BiSbSTe2, two-dimensional (2D) nanosheet | DFT-PBE (remark: doubtful) | conduction band minimum below the vacuum level: 5.01 eV
SnSi2Ge3 [No. 9], (001) in-plane biaxial strain of -1.5% | r²SCAN+rVV10 | calculated energy band gap: 0.53 eV
VOBr, two-dimensional (2D) nanosheet, using the TiOBr cell parameters | DFT-PBEsol | calculated energy band gap: 0.00 eV
B2NP [R3m] | TPSS | calculated energy band gap: 0.32 eV
PtNiSi2 [Pmc21], +2.4% uniaxial strain along [010] | DFT (r2SCAN) | calculated energy band gap: 0.00 eV
ScFeGe [P-62m] | PW91 | magnetic moment: 0.49 μ_B/atom
CoFe2 [No. 69], (010) in-plane biaxial strain of +0.75% | PET-OMat-S (machine-learned potential) | strain energy: 1.322 meV per atom | average in-plane stress (tensile positive): 2.401 GPa
GaAlSc2O6 [No. 146] | DFT-PBEsol | calculated energy band gap: 4.76 eV
NbSi5C6 [No. 156] | DFT (r2SCAN) | ΔH_f: -0.20 eV/atom
CuAgCs2O2 [No. 12] | hybrid DFT (HSE06) | calculated E_g (direct): 2.423 eV
PbTiO3 [R3m], -1% uniaxial strain along [0001] | MACE-MPA-0 (machine-learned potential) | strain energy: 0.667 meV per atom | σ (uniaxial, tension positive): -1.638 GPa
GaP, two-dimensional (2D) nanosheet | DFT-PBE (remark: without LO-TO splitting) | highest Γ-point phonon frequency: 426 cm-1